Simulation summary

Within r2SCAN, AlB2-type Al2Th is found to have a ρph(300 K) along the best-conducting direction (r2SCAN) of 16.71 uOhm cm, a ratio of the largest to the smallest principal resistivity calculated with r2SCAN of 1.49, a Ziman resistivity ρe-ph at T = 77 K (r²SCAN) of 2.77 uOhm cm, a phonon-limited (1/ρ)(dρ/dT) at T = 300 K from r2SCAN of 0.38 % per K, a Drude relaxation time at 300 K (r2SCAN) of 57.6 fs and an intraband plasma energy at the r2SCAN level of 2.13 eV.

Be2CuIr in P4/mmm was studied in r2SCAN, where its ρph(300 K) along the best-conducting direction (r2SCAN) equals 5.92 uOhm cm, its ratio of the largest to the smallest principal resistivity calculated with r2SCAN equals 1.77, its Ziman resistivity ρe-ph at T = 77 K (r²SCAN) equals 0.89 uOhm cm, its phonon-limited temperature coefficient of resistivity α (300 K) equals 0.41 % per K, its Drude relaxation time at 300 K (r2SCAN) equals 14.5 fs and its intraband plasma energy at the r2SCAN level equals 6.98 eV.

Co2CaSi2 in I4/mmm was studied in r2SCAN, where its ρph(300 K) along the best-conducting direction (r2SCAN) equals 8.43 uOhm cm, its ratio of the largest to the smallest principal resistivity calculated with r2SCAN equals 1.68, its Ziman resistivity ρe-ph at T = 77 K (r²SCAN) equals 1.06 uOhm cm, its phonon-limited (1/ρ)(dρ/dT) at T = 300 K from r2SCAN equals 0.41 % per K, its Drude relaxation time at 300 K (r2SCAN) equals 24.9 fs and its intraband plasma energy at the r2SCAN level equals 4.12 eV.

PbPt5Si in P4/mmm was studied in r2SCAN, where its ρph(300 K) along the best-conducting direction (r2SCAN) equals 18.28 uOhm cm.

Tl2Sb in P-62m was studied in r2SCAN, where its ρph(300 K) along the best-conducting direction (r2SCAN) equals 120.90 uOhm cm, its ratio of the largest to the smallest principal resistivity calculated with r2SCAN equals 1.49, its Ziman resistivity ρe-ph at T = 77 K (r²SCAN) equals 37.79 uOhm cm, its phonon-limited (1/ρ)(dρ/dT) at T = 300 K from r2SCAN equals 0.336 % per K, its Drude relaxation time at 300 K (r2SCAN) equals 3.9 fs and its intraband plasma energy at the r2SCAN level equals 2.85 eV.

La2Al2Br in P63/mmc was studied in r2SCAN, where its ρph(300 K) along the best-conducting direction (r2SCAN) equals 22.93 uOhm cm, its ratio of the largest to the smallest principal resistivity calculated with r2SCAN equals 5.54, its Ziman resistivity ρe-ph at T = 77 K (r²SCAN) equals 5.79 uOhm cm, its phonon-limited (1/ρ)(dρ/dT) at T = 300 K from r2SCAN equals 0.36 % per K, its Drude relaxation time at 300 K (r2SCAN) equals 17.1 fs and its intraband plasma energy at the r2SCAN level equals 3.01 eV.

GaLi in P4/mmm was studied in r2SCAN, where its ρph(300 K) along the best-conducting direction (r2SCAN) equals 8.70 uOhm cm, its ratio of the largest to the smallest principal resistivity calculated with r2SCAN equals 1.39, its Ziman resistivity ρe-ph at T = 77 K (r²SCAN) equals 1.65 uOhm cm, its phonon-limited (1/ρ)(dρ/dT) at T = 300 K from r2SCAN equals 0.36 % per K, its Drude relaxation time at 300 K (r2SCAN) equals 6.6 fs and its intraband plasma energy at the r2SCAN level equals 8.80 eV.

Within r2SCAN, Pt2Li2H3 in Pmmm is found to have a ρph(300 K) along the best-conducting direction (r2SCAN) of 2.14 uOhm cm, a ratio of the largest to the smallest principal resistivity calculated with r2SCAN of 2.67, a Ziman resistivity ρe-ph at T = 77 K (r²SCAN) of 0.37 uOhm cm, a phonon-limited (1/ρ)(dρ/dT) at T = 300 K from r2SCAN of 0.519 % per K, a Drude relaxation time at 300 K (r2SCAN) of 21.4 fs and an intraband plasma energy at the r2SCAN level of 8.03 eV.

RhYSi3 in I4mm was studied in r2SCAN, where its ρph(300 K) along the best-conducting direction (r2SCAN) equals 25.94 uOhm cm, its ratio of the largest to the smallest principal resistivity calculated with r2SCAN equals 1.14, its Ziman resistivity ρe-ph at T = 77 K (r²SCAN) equals 3.60 uOhm cm, its phonon-limited (1/ρ)(dρ/dT) at T = 300 K from r2SCAN equals 0.383 % per K, its Drude relaxation time at 300 K (r2SCAN) equals 9.2 fs and its intraband plasma energy at the r2SCAN level equals 4.43 eV.

Within r2SCAN, CsCl-type BeRh is found to have a ρph(300 K) along the best-conducting direction (r2SCAN) of 6.02 uOhm cm, a ratio of the largest to the smallest principal resistivity calculated with r2SCAN of 1, an electron-phonon resistivity at 77 K in the Ziman approximation of 0.71 uOhm cm, a phonon-limited (1/ρ)(dρ/dT) at T = 300 K from r2SCAN of 0.40 % per K, a Drude relaxation time at 300 K (r2SCAN) of 10.5 fs and an intraband plasma energy at the r2SCAN level of 8.81 eV.

Within r2SCAN, AgAc in Pm-3m is found to have a ρph(300 K) along the best-conducting direction (r2SCAN) of 17.71 uOhm cm.

Co2MgB2 in I4/mmm was studied in r2SCAN, where its ρph(300 K) along the best-conducting direction (r2SCAN) equals 8.72 uOhm cm, its ratio of the largest to the smallest principal resistivity calculated with r2SCAN equals 2.58, its electron-phonon resistivity at 77 K in the Ziman approximation equals 0.68 uOhm cm, its phonon-limited (1/ρ)(dρ/dT) at T = 300 K from r2SCAN equals 0.472 % per K, its Drude relaxation time at 300 K (r2SCAN) equals 41.7 fs and its intraband plasma energy at the r2SCAN level equals 3.27 eV.